Simulation summary

HSE06 hybrid DFT predicts that a (110) slab of CdSbO2Cl (P2_1/m, no. 11) (13.2 Å film) has a VBM depth below vacuum of 6.90 eV. DFT-LDA predicts that a neutral O interstitial in Zr2Co2Al (P4/mbm) (30-atom cell) has a DOS near E_F (about ±0.4 eV) of 0.840 states/eV per atom. HSE06+D3 gives Sb2Sc2Se3Te3 (Cm, no. 8) a calculated band gap of 0.86 eV. r2SCAN meta-GGA gives Os substituting for Ru in La3Ru (Pnma) (1 in 8) a cell length a of 7.278 Å, a lattice constant b of 10.04 Å, a lattice parameter c of 6.829 Å, a mean dopant–neighbour distance over the 6 closest atoms of 2.940 Å and a volume change per atom of 0.097 %. MACE-MPA-0 (machine-learned potential) gives YScAs (P4/nmm, no. 129) a V/N of 22.3 Å³/atom. HSE06 hybrid DFT predicts that the (11-20) surface of Hf2ZrNbN4 (R-3m) (4.7 Å film) (remark: doubtful: it includes the strain energy of another functional's geometry) has a surface formation energy of 2.83 J/m^2. DFT (PBEsol) predicts that CdSn4Te5 (I4/m, no. 87) has a lowest zone-centre optic mode frequency (negative when imaginary) of 17.13 cm-1. rev-vdW-DF2 gives Ti3Br2Cl4 (P1) (remark: doubtful: it relaxed to a cell whose proportions differ from the given one's by over 8%) an electron effective mass m* of 1.12 m_0. r2SCAN meta-GGA predicts that In6Ga2Te6SeS (P1, no. 1) (remark: doubtful: it includes the strain energy of another functional's geometry) has a ΔE_f of -0.36 eV per atom. DFT (PBEsol) gives a (110) slab of Mn2CoZn (F-43m, no. 216) (6.0 Å film) (remark: doubtful) a surface formation energy of 2.54 J/m^2. r2SCAN+rVV10 gives a neutral niobium vacancy (V(Nb)) in Ca2AlNbO6 (P2_1/c, no. 14) (40-atom cell) a calculated max. energy gap near E_F of 2.526 eV and a calculated gap between the highest occupied and lowest unoccupied levels of 0.000 eV. HSE06 hybrid DFT predicts that a (001) slab of Na2Cu2ZrS4 (C2/m, no. 12) (13.0 Å film) has a VBM depth below vacuum of 3.26 eV.